Calculated properties

When the cleavage of the Si–O bond in the Ga silicate model cluster SiF$_3$-OGa(OH)$_2$(H$_2$O) by aqueous HF (3 additional explicit water molecules, 1 M etchant, associative mechanism) is calculated with B3LYP-D4/C-PCM (remark: this method missed its lab check; the metal has fewer neighbors than in many solids, so may react far more easily than its film; the metal may hold too few waters; forms with a further bridge, which can be much lower, were left out), the free-energy increase ΔG at 25 °C between the two states identified by ωB97M-V as setting the barrier is 27.1 kJ mol⁻¹.
We ran r2SCAN+rVV10 on a shorted capacitor of wurtzite ZnO (0001) between N-ended ZrN(111) electrodes (8 cation planes thick, rock-salt ZrN strained to fit the film, abrupt single-domain model, planes counted from the interface that the polarization points away from) (remark: not checked against measurements) and found that its avg. cation Bader charge, cation plane no. 7 is 1.27 e and its avg. cation Bader charge, cation plane no. 8 is 1.25 e.
When the gas-phase ligand exchange SiF4 + AlI3 → SiF3I + AlFI2 is calculated with PW6B95-D3(BJ)//ωB97X-D3(BJ) (remark: not checked against measurements), the enthalpy change from reactants to products at 298 K is 49.0 kJ mol⁻¹.
When the Pt$_\text{Si}$–S$_\text{Si}$ center in elemental silicon (most stable configuration of each charge state) is calculated with DD-r2SCAN, the relaxation volume for q = +2, E$_F$ at the VBM is -3.5 Å3, the relaxation volume for q = +2, E$_F$ at the CBM is -8.9 Å3, the formation energy shift per percent of tensile biaxial (001) strain, q = +2, at E$_F$ = E$_V$ is 27 meV/%, the lowest slope of formation energy vs. tensile strain among defect orientations, uniaxial stress along [110], charge +2, Fermi level at the valence band maximum is -52 meV/% and the max ∂E$_{form}$/∂ε for [110] uniaxial stress, tension positive, maximum taken over orientations, charge state q = +2, ε$_F$ = VBM is 78 meV/%.
We ran r²SCAN on an O atom (bonded to 2 Ga and 1 Zn; 3.47 Å from the defect) at interstitial H (charge +1; as a hydroxyl; nearest metals Ga at 2.4 Å, Zn at 2.6 Å, Ga at 2.7 Å, Zn at 2.9 Å and Ga at 3.1 Å) in amorphous Ga-Zn oxide (Ga:Zn = 1:1) (remark: such values missed their lab check; a learned potential made the glass) and found that its ¹⁷O QCC (C_Q) is 4.54 MHz and its electric-field-gradient (EFG) asymmetry η is 0.75.
We ran r²SCAN on NbN in Fm-3m (in shear on (111) along [-1-12], other stresses relaxed) (remark: in r2SCAN the structure is unstable, or nearly so, even before it's strained) and found that its energy increase ΔE relative to the unsheared crystal at 1.4% shear strain is 0.9 meV per atom, its energy increase ΔE relative to the unsheared crystal at 3.5% shear strain is 5.8 meV per atom, its energy increase ΔE relative to the unsheared crystal at 7% shear strain is 24.9 meV per atom, its energy increase ΔE relative to the unsheared crystal at 10.5% shear strain is 56.9 meV per atom, its energy increase ΔE relative to the unsheared crystal at 14% shear strain is 98.9 meV per atom and its energy increase ΔE relative to the unsheared crystal at 17.5% shear strain is 146.0 meV per atom.
When a free-standing 0.82 nm diameter [001] nanowire of TiSi in Pnma (18 atoms per repeat, as Ti9Si9) is calculated with RPBE on rescaled r2SCAN geometries, the electronic density of states at the Fermi energy, N(E$_F$) is 0.563 states/(eV atom).
When Fe migration by the vacancy mechanism in TiC in Fm-3m (on C's site, paired with a vacancy of C, rich limits set by the pure elements or spontaneous vacancies, ignoring other compounds) is calculated with PBEsol on r2SCAN geometries (remark: the same calculation in r2SCAN missed its lab check; a lower path may be missing; diffusion in real samples may be far faster), the E$_a$ for diffusion, equilibrium c$_v$, Ti-rich is 1.82 eV and the E$_a$ for diffusion, equilibrium c$_v$, C-rich is 2.49 eV.
We ran HSEsol on the V$_\text{Si}$–H$_\text{i}$ center in alpha-quartz silicon(IV) oxide (most stable configuration of each charge state) (remark: depends on the cell's size; not checked against measurements) and found that its transition level ε(0/−) measured from the VBM is 3.45 eV, its pressure coefficient of the (0/-1) transition level relative to the valence band maximum is -256 meV/GPa and its pressure coefficient of the energy separation from the (0/-1) level up to the CBM is 360 meV/GPa.
When the Sr$_\text{Hf}$–Y$_\text{Hf}$ center in ordered Hf$_{0.5}$Zr$_{0.5}$O$_2$ in Pc (polar orthorhombic phase, Hf and Zr in alternate (001) planes, charge 0, spin 1/2, about C1 symmetry, nucleus: Sr with 8 O at 2.34 to 2.86 Å, part of the defect, 2.45 Å from the atom with the most spin) is calculated with PBEsol on HSE06 geometries (remark: a lower, rearranged state exists; the isotropic part lacks core polarization), the isotropic hyperfine interaction constant A$_{iso}$ for ⁸⁷Sr is 0.56 MHz and the ⁸⁷Sr anisotropic hyperfine coupling b (A∥ = a + 2b) is -0.59 MHz.
We ran rev-vdW-DF2 on the transition state for nitrogen diffusion into stepped iridium(211) (the weakest-bound atom of a 9.6 N atoms/nm² adlayer (7 per cell), others kept on the surface, between its most stable site within 2.15 Å below the surface and that 2.15–4.3 Å deep) and found that its N vibrational frequency (lower of two transverse modes, frozen lattice) is 543 cm^-1 and its N vibrational frequency (higher of two transverse modes, frozen lattice) is 775 cm^-1.
When P on Si's site near the interface of nitrided SiO2 on the polar faces of 4H-SiC (0.7 Å from interface 1 into the 4H-SiC, Si-face (0001) 4H-SiC in contact with nitrided SiO$_2$) is calculated with HISS (remark: one site in one model; shallow levels aren't counted), the equilibrium defect charge for any Fermi-level position in the band gap of 4H-SiC is 1 e.
We ran LC-ωPBE-D3(BJ)/SMD//B3LYP-D4 on Si–O bond cleavage in SiF$_3$-OSiH$_3$ (a cluster model of SiO$_2$) by H$_3$PO$_4$ in aqueous solution (4 additional explicit water molecules, 1 M etchant, associative mechanism) (remark: this method missed its lab check) and found that its ΔG‡ of TS4 (H transfer) measured from the separated reactants at 25 °C is 23.9 kJ mol⁻¹, its free energy of the adduct INT4 relative to the isolated reactants at 25 °C is 13.5 kJ mol⁻¹, its G(TS5, Si–O cleavage) − G(separated reactants) at 25 °C is 38.4 kJ mol⁻¹ and its product-complex free energy at 25 °C, referenced to the free reactants is 26.0 kJ mol⁻¹.
When the product complex of the gas-phase ligand exchange Rh(C2H5)Cl2 + Zn(C2H5)2 → Rh(C2H5)2Cl + Zn(C2H5)Cl (singlet) is calculated with r2SCAN-D4//ωB97X-D3(BJ) (remark: not checked against measurements; a ground state's spin is unsure), the relative enthalpy at 298 K (vs. separated reactants) is -248.3 kJ mol⁻¹.
We ran LAK on r2SCAN geometries on an O atom (bonded to 3 In; 2.84 Å from the defect) at an O vacancy (charge +2; the missing O was bonded to 4 In; nearest metals In at 2.1 Å, In at 2.4 Å, In at 2.4 Å, In at 2.7 Å and In at 3.6 Å) in non-crystalline In–Ga–Zn oxide with [In]:[Ga]:[Zn] = 10:1:1 (remark: such values missed their lab check; a learned potential made the glass) and found that its ¹⁷O QCC (C_Q) is 3.97 MHz.
When the Hf$_\text{Zr}$–Ti$_\text{Zr}$ center in monoclinic zirconium oxide (charge -2, spin 1, about C1 symmetry, nucleus: O with 2 Zr at 2.11 to 2.20 Å, 1 Hf at 2.12 Å and 1 Ti at 2.31 Å, 2.31 Å from the atom with the most spin) is calculated with HSE06, the a$_{iso}$(¹⁷O) is 1.63 MHz, the axial component of the ¹⁷O hyperfine tensor, (A∥ − A$_{iso}$)/2 is 0.41 MHz, the oxygen-17 quadrupole coupling constant (QCC) is -0.62 MHz, the EFG asymmetry (V$_{xx}$ − V$_{yy}$)/V$_{zz}$ is 0.57 and the Voronoi spin population of the atom is 0.025 electrons.
We ran transition-state theory on HSE06-D3(BJ)//r2SCAN+rVV10 with a ωB97M-V cluster correction on the reaction N-InMe2* + N2H4 → N-InMe(NHNH2)* + CH4 (co-reactant's ligand exchange; following N-H* + InMe3 → N-InMe2* + CH4; the grafted In is bonded to one N and two NH2 of the surface) on (0001) surface of β-Si$_3$N$_4$ covered with NH$_2$ (6.0 nm⁻²) and NH (6.0 nm⁻²) (1.50 nm² surface cell) (remark: r2SCAN+rVV10 missed its lab check on barriers; other bonds change too) and found that its log10 of the rate constant (s⁻¹) for reaction from the adsorbed state at 100 °C is -7.7, its log10 of the rate constant (s⁻¹) for reaction from the adsorbed state at 200 °C is -3.6, its log10 of the rate constant (s⁻¹) for reaction from the adsorbed state at 300 °C is -0.9 and its log10 of the rate constant (s⁻¹) for reaction from the adsorbed state at 400 °C is 0.9.
When C on O's site next to Fe on Ga's site in beta-Ga2O3 in C2/m (charge +3, spin 2, on the Ga site with 6 O at a mean 2.00 Å and the O site with 3 Ga at a mean 1.87 Å, about Cs symmetry, nucleus: Ga with 3 O at 1.82 to 1.91 Å, 2.64 Å from the atom with the most spin, mean of 2 alike) is calculated with HSE06 (remark: the isotropic part lacks core polarization), the Fermi contact term for ⁶⁹Ga is 3.19 MHz and the axial hyperfine coupling constant b of ⁶⁹Ga (with A∥ = a + 2b) is 1.57 MHz.
When the As$_\text{Ga}$–O$_\text{As}$ center in gallium monoarsenide (defect charge of -1) is calculated with r²SCAN (remark: such values missed their lab check, which had only other elements; one k-point can split like atoms by about 0.3 eV), the initial-state Ga 2p core-level binding energy shift relative to the pristine crystal for an atom 2.2 Å from the defect center is 0.03 eV, the initial-state Ga 2p BE shift vs. the perfect crystal (avg. of 2 atoms, 2.6 Å from defect center) is -0.29 eV, the initial-state Ga 2p BE shift vs. the perfect crystal (avg. of 2 atoms, 4.4 Å from defect center) is -0.37 eV, the initial-state Ga 2p BE shift vs. the perfect crystal (avg. of 2 atoms, 4.5 Å from defect center) is -0.35 eV and the initial-state Ga 2p core-level binding energy shift relative to the pristine crystal for an atom 5.7 Å from the defect center is -0.43 eV.
We ran DD-PBE0 on H interstitial in amorphous In-Mg-Zn-O (In:Mg:Zn = 3:1:2) (site-averaged) (remark: a learned potential made the glass; not checked against measurements; some of its traps are shallow in r2SCAN, and may ionise in a larger cell) and found that its hydride-to-hydroxyl conversion energy at charge -1 with two electrons trapped beside the OH is -0.51 eV.
We ran HSE06 on B on Si's site next to F on O's site in HfSiO4 in I41/amd (charge -1, spin 1/2, about Cs symmetry, nucleus: Si with 4 O at 1.65 to 1.70 Å, 2.55 Å from the atom with the most spin) (remark: this charge is never the stable one; the isotropic part lacks core polarization) and found that its ²⁹Si A-tensor principal component of least magnitude is -108 MHz, its ²⁹Si hyperfine parameter A$_2$ (principal values ordered by magnitude) is -108 MHz and its ²⁹Si A-tensor eigenvalue of greatest magnitude is -157 MHz.
We ran r²SCAN on hydrogen interstitial (H_i) in amorphous In-Hf oxide with In:Hf = 5:1 (q = -1, O–H group with O–Hf = 2.19 Å, O–In = 2.20, 2.46 Å, H···O = 1.58 Å to the next O) (remark: a learned potential made the glass; this method's wavenumbers just missed their lab check) and found that its ν_O-H (harmonic) is 2805 cm^-1, its r(O–H) is 1.009 Å and its Bader net charge on hydrogen is 0.63 e.
When the band of the antisymmetric Zn-O stretch of O bonded to Mo and three Zn (the lower in wavenumber of 2 such; one mode per cell) at the reacting site after the step MoO2Cl2 → MoO2Cl* + Cl* on clean ZnO(10-10) (wurtzite) (1.3 nm² supercell) is calculated with rev-vdW-DF2 (remark: such values missed their lab check in r2SCAN+rVV10; the product may have lower forms; less sure, as it couples to atoms that were held), the harmonic frequency is 417 cm^-1.
We ran optB88-vdW on rev-vdW-DF2 geometries on an ordered monolayer of the carboxylic acid C7HF5O2 (R-COOH → RCOO* + ½ H2, R = pentafluorophenyl) on clean Ru(0001) (molecular coverage 3.97 nm⁻², 2 per periodic cell) (remark: this kind of calculation missed its lab check; such changes were mostly too negative; noisy by about 0.05 eV) and found that its work-function modification Δϕ due to the coating is 0.06 eV.